Simulation summary

## β-phase Ga2O3 (010) facet with a hydroxyl layer of 5.8 terminally bound and 5.8 bridge-bonded OH per nm², Ga atom (in CH2Ga; bonded to C, and to 3 O of the surface) of the adsorbed product of the step O-GaMe2* → O-Ga(CH2)* + CH4 (earlier: GaMe3 binds at O-H and loses Me as CH4), surface coverage 0.73 nm⁻²
PBEsol ΔSCF on r2SCAN+rVV10 geometries results
remark: its lab check passed, but had no case like this; its calibration, in a metal, may not carry over; the product may have lower forms
Ga 2p3/2 core-level binding energy (CLBE, from the surface's pre-adsorption vacuum level, aligned to one measured peak): 1122.65 eV